DFT results

Ag2BeGeSe4 in I-4, pair: Be Ge / PET-MAD scaled to r2SCAN, in a cluster expansion on structures that the potential relaxed and DFT didn't / disordering temperature by a learned potential's cluster expansion, scaled to DFT: 1850 K / temperature of full disorder by a learned potential's cluster expansion, scaled to DFT: 1960 K / share of antisites at 1000 K by a learned potential's cluster expansion, scaled to DFT: 0.0 % / ordering energy by a learned potential's cluster expansion, scaled to DFT: 46 meV per atom
Au4Ca2Ba(1-10) in P-1, no. 2 / r²SCAN (remark: on (1−10), next to Au and Ca) / barrier to splitting gaseous H2 in r2SCAN: 0.28 eV / barrier to splitting adsorbed H2 in r2SCAN: 0.36 eV / transition-state energy for splitting H2 in r2SCAN: 0.28 eV
AgIn3As2Se2 in P-4m2 / r²SCAN / volume: 28.3 Å³/atom
WIn6O12 in R-3, no. 148, compare: mixture / RPBE against the same mixture relaxed again / energy in RPBE above the mixture of its competing phases: 18 meV per atom
C4O8N8Cl4 in P21/c, no. 14 / HSE / calculated least direct gap: 2.62 eV
CoFe3 in P63/mmc, no. 194 / r²SCAN / largest atomic moment: 2.88 μB / magnetisation: 2.48 T / size of the spin polarisation at Fermi level: 65 % [measured: CoFe3 (phase not stated): saturation magnetisation 2.504 T (298 K)]
La2PTe in R-3m, (10-17) surface / r²SCAN / surface energy: 0.77 J/m2
C2H4O2N2 in P21/c / r2SCAN+rVV10 / magnetic moment: 0.00 μB/atom
Co15Fe2La2 in R-3m, no. 166 / r²SCAN / bulk modulus: 134 GPa
RhSb in Pnma / r²SCAN / shear modulus: 64 GPa / Young's modulus: 167 GPa
CsSbO3 in R-3 / HSE / calculated band gap: 4.39 eV
SnY5Te5 in C2/m, no. 12 / r2SCAN+rVV10 / density: 5.74 g/cm³ / energy above competing phases: -14 meV/atom / cohesive energy: 4.99 eV/atom / states at Fermi level: 0.22 per eV per atom
La3SmFe4O12 in Pm / r2SCAN+U, with HSE06's ε∞ / highest vibration at Γ, with the longitudinal shift: 663 cm⁻¹
BiSb3Se6 in P21/m, no. 11 / r²SCAN / energy of the cheapest swap of two unlike atoms: -0.08 eV
AlBe4Cu(111) in F-43m, no. 216 / r²SCAN / surface energy: 1.67 J/m2
Cu2BaSb2(112) in P4/nmm, no. 129 / r²SCAN / adsorption energy of H by r2SCAN: 0.101 eV
delta-GaSe in P63mc, no. 186 / a fit to the RPA's screening (on r2SCAN's bands) / inverse range of the screening: 1.19 Å⁻¹
CuMg2Ba in Cmcm, no. 63 / r²SCAN / magnetic moment: 0.00 μB/atom
Ba2Fe2OS2F2 in I4/mmm / r²SCAN / density: 5.17 g/cm³ / energy above competing phases: 39 meV/atom
SrO3 in Aea2, no. 41 / HSE / least vertical distance from the electrons' band to the next, near its edge, in HSE06, up to 5 eV: 0.34 eV
Pt2InTe3 in P-3m1 / r2SCAN+rVV10 / volume: 24.8 Å³/atom
Cr2ThB6 in Immm, no. 71 / r²SCAN / bulk modulus: 254 GPa
Zn4Cu7Si in P-1, no. 2 / r²SCAN / formation energy: -0.07 eV/atom
KAu3In4 in P4/mmm, neutral K vacancy, K-rich / r²SCAN / formation energy: 2.03 eV
Ca2BN in Cmcm, no. 63 / r²SCAN / density: 2.63 g/cm³ / energy above competing phases: 293 meV/atom / cohesive energy: 4.33 eV/atom / states at Fermi level: 0.19 per eV per atom
rock-salt CaSe in Fm-3m, no. 225 / HSE / calculated band gap: 3.00 eV [measured: band gap 3.85 eV (NaCl type, single crystal, 2 K, indirect, X conduction band to Γ valence band)]
Ir5LaSi2 in Immm, no. 71 / r²SCAN / bulk modulus: 229 GPa
Sc6Os7Al16 in Fm-3m, (110) surface / r2SCAN+rVV10 / surface energy: 2.07 J/m2
TaBeB in P-6m2, (11-21) surface / r²SCAN / work function: 4.38 eV
Nb3Rh in Pm-3n, (211) surface / r2SCAN+rVV10 / work function: 4.04 eV
AuSO4 in Pbca, no. 61 / r2SCAN+rVV10 / formation energy: -0.94 eV/atom
Cu12Nb4Te15S in R3m / HSEsol / calculated band gap with spin-orbit coupling: 1.39 eV / density: 6.28 g/cm³ / energy above competing phases: 6 meV/atom